Within PBEsol, AgBi2CuO4 (C2/m) is found to have an effective mass of electrons of 0.33 m_e.
ordered Mg0.5Hg0.5O (R-3m) was studied in r2SCAN, where its lowest zone-center optical phonon frequency (negative if imaginary) equals 134.5 1/cm, its average lattice thermal conductivity at room temperature equals 22.52 W/m-K, its lattice contribution to the thermal conductivity normal to the c axis at room temperature equals 18.73 W/m-K, its lattice thermal conductivity κL along c at room temperature equals 30.08 W/m-K and its lattice thermal conductivity (κxx + κyy + κzz)/3 at room temperature with one isotope per element equals 23.05 W/m-K.